At the LDA (VWN) level, monoclinic TaMo2ReS8 (P2/m) (at 4.5 GPa) shows a D(E) averaged from about 0.4 eV below to about 0.4 eV above E<sub>F</sub> of 0.495 states/eV per atom.
According to GGA-PBEsol, WCoSi (Amm2) (+1.6% uniaxial strain along [010]) has a D(E) averaged from about 0.4 eV below to about 0.4 eV above E<sub>F</sub> of 0.612 states/eV per atom.
At the GGA-PBEsol level, Sc<sub>2</sub>GaBN<sub>4</sub> (Imm2, #44) shows a D(E) averaged from about 0.4 eV below to about 0.4 eV above E<sub>F</sub> of 0.114 states/eV per atom.
According to TPSS, Nb<sub>2</sub>WMoO<sub>8</sub> (Cmm2, #35) has a D(E) averaged from about 0.4 eV below to about 0.4 eV above E<sub>F</sub> of 0.388 states/eV per atom.
According to GGA-PBEsol, NbSiC<sub>2</sub> (P3m1, #156) (+1% [11-20] uniaxial strain) has a D(E) averaged from about 0.4 eV below to about 0.4 eV above E<sub>F</sub> of 0.243 states/eV per atom, a strain energy per atom of 0.930 meV/atom and a uniaxial normal stress (compression negative) of 2.760 GPa.
At the GGA-PBEsol level, CaMn4O8 (R-3m) shows a D(E) averaged from about 0.4 eV below to about 0.4 eV above E<sub>F</sub> of 0.389 states/eV per atom, a spin polarisation near the Fermi level of -99.10 % and a largest atomic spin magnetic moment of 2.398 μ_B.
At the GGA-PBEsol level, HfTiSi<sub>3</sub>Ge (Cm, #8) shows a D(E) averaged from about 0.4 eV below to about 0.4 eV above E<sub>F</sub> of 0.300 states/eV per atom.
At the GGA-PBEsol level, Fe<sub>9</sub>PtSn<sub>2</sub> (Cmmm, #65) shows a D(E) averaged from about 0.4 eV below to about 0.4 eV above E<sub>F</sub> of 0.901 states/eV per atom, a spin polarisation near the Fermi level of -34.02 % and a largest atomic spin magnetic moment of 2.347 μ_B.
At the GGA-PBE level, Ge<sub>2</sub>BiSb<sub>3</sub>Te<sub>8</sub> (R3m, #160) shows a D(E) averaged from about 0.4 eV below to about 0.4 eV above E<sub>F</sub> of 0.408 states/eV per atom.
According to WC, Pb<sub>3</sub>SnRu<sub>2</sub>O<sub>9</sub> (P4/mmm, #123) has a D(E) averaged from about 0.4 eV below to about 0.4 eV above E<sub>F</sub> of 0.401 states/eV per atom, a spin polarisation near the Fermi level of -14.47 % and a largest atomic spin magnetic moment of 1.100 μ_B.
At the r²SCAN level, ScNi<sub>6</sub>C<sub>2</sub>Te<sub>2</sub> (Pm, #6) shows a D(E) averaged from about 0.4 eV below to about 0.4 eV above E<sub>F</sub> of 0.524 states/eV per atom.
According to DFT-LDA, Ta2V3Si (P63/mmc) has a D(E) averaged from about 0.4 eV below to about 0.4 eV above E<sub>F</sub> of 0.972 states/eV per atom.
At the GGA-PBEsol level, HfNb<sub>3</sub>O<sub>8</sub> (Immm, #71) shows a D(E) averaged from about 0.4 eV below to about 0.4 eV above E<sub>F</sub> of 0.484 states/eV per atom.
At the GGA-PBEsol level, CrWN<sub>2</sub> (P6<sub>3</sub>/mmc, #194) (remark: doubtful) shows a D(E) averaged from about 0.4 eV below to about 0.4 eV above E<sub>F</sub> of 0.632 states/eV per atom.
At the GGA-PBE level, ordered Ta<sub>0.5</sub>Nb<sub>0.5</sub>N (Cm, #8) shows a D(E) averaged from about 0.4 eV below to about 0.4 eV above E<sub>F</sub> of 0.395 states/eV per atom.
At the PW91 level, LiCu3In2 (P63/mmc) shows a D(E) averaged from about 0.4 eV below to about 0.4 eV above E<sub>F</sub> of 0.373 states/eV per atom.